PtSnZr₂S₈ (space group C2/m), 2D slab, 2 ML by LDA -> conduction band minimum below the vacuum level 5.54 eV
WZ gallium arsenide(101̄0) surface, 10.4 Å thick film by HSE06@PBE -> conduction band minimum below the vacuum level 3.64 eV; vs observed: GaAs (F-43m): electron affinity = 4.07 eV (300 K)
InGaSe2 (space group Pmn21), sheet, 2 layers by PBE+D3(BJ) -> conduction band minimum below the vacuum level 4.38 eV
In₂Si₂O₇ (indium disilicate) (space group C2/m), (1 1 0) face, 15.6 Å thick film by HSE06@PBE -> conduction band minimum below the vacuum level 4.53 eV
ZnS (zinc sulfide), (101̄0) surface slab, roughly 10 Å in thickness, outermost S sites occupied by O by HSE06@PBE -> conduction band minimum below the vacuum level 3.80 eV
AsSbCl3I3 (space group P3), sheet, 2 layers by r2SCAN+rVV10 (remark: doubtful) -> conduction band minimum below the vacuum level 4.18 eV
MoS2, sheet by HSE06@PBE -> conduction band minimum below the vacuum level 3.87 eV
InGaAlP3 (space group Imm2), (010) surface, 7.9 Å film by PBE+D3(BJ) -> conduction band minimum below the vacuum level 4.16 eV
WMoO6 (space group Pm), sheet, 1 layer by LDA (remark: doubtful) -> conduction band minimum below the vacuum level 7.37 eV
ordered Sn₀.₅Ge₀.₅Te(1 1 0) surface (space group P4/mmm), 6.1 Å thick film by LDA -> conduction band minimum below the vacuum level 3.81 eV
ordered Ga₀.₆Al₀.₄As(1 0 0) surface (space group Imm2), 4.1 Å thick film by HSE06@PBE -> conduction band minimum below the vacuum level 3.44 eV
anatase-type SnO2 (space group I41/amd), (110) surface, 4.3 Å film by PBEsol -> conduction band minimum below the vacuum level 5.12 eV; vs observed: SnO2 (P42/mnm): electron affinity = 4.8 eV
rock-salt lead sulfide(0 0 1) surface, 8.9 Å thick film by TPSS -> conduction band minimum below the vacuum level 3.36 eV; vs observed: PbS (Fm-3m): electron affinity = 4.6 eV (300 K)
ordered Hg₀.₅Zn₀.₅Te(112̄0) surface (space group P3m1), 8.9 Å thick film by PBEsol -> conduction band minimum below the vacuum level 3.92 eV
GeAsSe (space group Pnna), sheet, 2 layers by r2SCAN+rVV10 -> conduction band minimum below the vacuum level 3.91 eV
Ga3P2As (space group P3m1), (11-20) surface, 3.9 Å film by PBEsol -> conduction band minimum below the vacuum level 3.78 eV
ordered PtPdSe₂Te₀.₅S₁.₅, 2D slab by r²SCAN -> conduction band minimum below the vacuum level 4.09 eV
AlAuS₃(0 1 0) surface (space group Cc), 11.3 Å thick film by PBEsol -> conduction band minimum below the vacuum level 5.38 eV
ilmenite-type magnesium metasilicate(0001) surface, 13.7 Å thick film by TPSS -> conduction band minimum below the vacuum level 0.85 eV
4H-tin disulfide, 2D slab, 1-layer by HSE06@PBE -> conduction band minimum below the vacuum level 4.94 eV; vs observed: SnS2 (P-3m1): electron affinity = 4.16 eV (single crystal, 300 K, slight surface contamination, possible band bending, XPS and IPES)
scheelite-type BaWO4 (space group I41/a), (001) surface, 9.7 Å film by rSCAN -> conduction band minimum below the vacuum level 2.51 eV
CdCa₃O₄(1 1 0) surface (space group P4/mmm), 9.5 Å thick film by PBE -> conduction band minimum below the vacuum level 1.72 eV
AlNaSSe(112̄0) surface (space group R3m), 16.2 Å thick film by LDA -> conduction band minimum below the vacuum level 3.29 eV
ordered PbS₀.₅Se₀.₅(1 1 0) surface (space group P2/m), 11.0 Å thick film by LDA -> conduction band minimum below the vacuum level 4.22 eV
alpha-quartz germanium dioxide(0001) surface (space group P3₂21), 7.7 Å thick film by HSE06@PBE -> conduction band minimum below the vacuum level 5.31 eV
roquesite (copper indium sulfide), (1 1 0) face, 5.9 Å thick film by PBEsol -> conduction band minimum below the vacuum level 4.21 eV; vs observed: CuInS2 (chalcopyrite, I-42d): electron affinity = 4.04 eV
SnPbSeTe(112̄0) surface (space group R3m), 4.4 Å thick film by HSE06@PBE -> conduction band minimum below the vacuum level 3.40 eV
BiBaO₂Cl(1 0 0) surface (space group Cmcm), 5.8 Å thick film by PBE -> conduction band minimum below the vacuum level 3.55 eV
ScGaAlN3 (space group P3m1), (11-20) surface, 7.6 Å film by PBEsol -> conduction band minimum below the vacuum level 3.36 eV
ordered In₀.₅Al₀.₅YN₂(112̄0) surface (space group P3m1), 3.6 Å thick film by HSE06@PBE -> conduction band minimum below the vacuum level 2.06 eV
Al₂GaP₂As(0 1 0) surface (space group Imm2), 3.9 Å thick film by HSE06@PBE -> conduction band minimum below the vacuum level 3.28 eV
AlGa₂P₂As(112̄0) surface (space group P3m1), 3.9 Å thick film by r2SCAN+D3(BJ)-ATM -> conduction band minimum below the vacuum level 3.64 eV